Calculated properties

r2SCAN predicts that Ag3 Y2 Zn1 [Pmm2] has a formation energy from the elements of -0.30 eV/atom.

HSE06 gives Ag5 Ca1 F8 [I-4] a largest unsigned sphere-projected magnetic moment among silver sites of 0.59 μ_B.